Ti4CN3 (R-3m), O on the N site (O_N) (site 2 of 2), x_O = 16.7%
functional: r2SCAN
density of states within about 0.4 eV of the Fermi level: 0.419 states/eV per atom

CSi7 (Amm2), As on the C site (As_C), site fraction 1/4
functional: PBE
density of states within about 0.4 eV of the Fermi level: 0.102 states/eV per atom

D022 ZrAl3 (I4/mmm)
functional: r2SCAN
density of states within about 0.4 eV of the Fermi level: 0.330 states/eV per atom

Sr3Ca3Au2ZnHg (Amm2)
functional: PBE+D3
density of states within about 0.4 eV of the Fermi level: 0.683 states/eV per atom

Ta2Nb3CN4 (Cm), neutral H at an interstitial site (H_i), 30-atom simulation cell
functional: PW91
density of states within about 0.4 eV of the Fermi level: 0.238 states/eV per atom

Hf5ZrN6 (C2/m), O on the N site (O_N) (site 2 of 2), x_O = 16.7%
functional: PBE
density of states within about 0.4 eV of the Fermi level: 0.322 states/eV per atom

Si4GeC3 (P-43m)
functional: SCAN
remark: doubtful
density of states within about 0.4 eV of the Fermi level: 0.098 states/eV per atom

W2NbCrN4 (P3m1)
functional: rev-vdW-DF2
density of states within about 0.4 eV of the Fermi level: 0.484 states/eV per atom

ordered W0.25Mo0.75C (P-6m2), P on the C site (P_C) (next to 6 Mo), site fraction 1/12
functional: PBE
density of states within about 0.4 eV of the Fermi level: 0.202 states/eV per atom

Nb2CO (P-62m), Hf on the Nb site (Hf_Nb) (next to 3 C and 3 O), x_Hf = 16.7%
functional: PBEsol
density of states within about 0.4 eV of the Fermi level: 0.133 states/eV per atom

HfTe2 (P-3m1), neutral Te vacancy (V_Te), 27-atom simulation cell
functional: r2SCAN
density of states within about 0.4 eV of the Fermi level: 0.330 states/eV per atom

HfNb3C4 (R-3m), Mo substituting for Nb (site 2 of 2), 1 in 12
functional: r2SCAN
density of states within about 0.4 eV of the Fermi level: 0.296 states/eV per atom

Mg2ZnIn (Imm2)
functional: SCAN
density of states within about 0.4 eV of the Fermi level: 0.338 states/eV per atom

Au3Mg2 (P-3m1), neutral Au antisite on the Mg site (Au_Mg), 30-atom simulation cell
functional: PBEsol
density of states within about 0.4 eV of the Fermi level: 0.314 states/eV per atom

WMoN2 (P63/mmc)
functional: PBEsol
density of states within about 0.4 eV of the Fermi level: 0.371 states/eV per atom

In3AlGa2As3Sb3 (P31m)
functional: PBEsol
density of states within about 0.4 eV of the Fermi level: 0.125 states/eV per atom
energy of mixing from InGaAsSb and InAlAsSb in the P3m1 structure: 1.331 meV/atom

Ca4In2N (I41/amd)
functional: PBEsol
density of states within about 0.4 eV of the Fermi level: 0.308 states/eV per atom

MoVS2Se2 (P3m1), neutral Mo vacancy (Vac_Mo), 24-atom simulation cell
functional: LDA
density of states within about 0.4 eV of the Fermi level: 0.711 states/eV per atom
net spin moment of the cell: 0.000 μB
largest spin moment on one atom: 0.000 μB

ScZnSi (P-6m2)
functional: PBE
density of states within about 0.4 eV of the Fermi level: 0.432 states/eV per atom

NiSi2 (Fm-3m), Mn substituting for Ni, 1 in 8
functional: PBEsol
density of states within about 0.4 eV of the Fermi level: 0.240 states/eV per atom

TaSi3C2Ge2 (Pm), neutral Cu at an interstitial site (Cu_i), 32-atom simulation cell
functional: PBEsol
density of states within about 0.4 eV of the Fermi level: 0.234 states/eV per atom

YRu3B2 (P6/mmm)
functional: rev-vdW-DF2
density of states within about 0.4 eV of the Fermi level: 0.685 states/eV per atom

CdGeN2 (P3m1), C on the N site (C_N) (next to 1 Ge), x_C = 5.56%
functional: PBE+rVV10L
density of states within about 0.4 eV of the Fermi level: 0.162 states/eV per atom

AlB2-type HfB2 (P6/mmm), neutral Hf vacancy (V_Hf), 24-atom simulation cell
functional: MS2
density of states within about 0.4 eV of the Fermi level: 0.155 states/eV per atom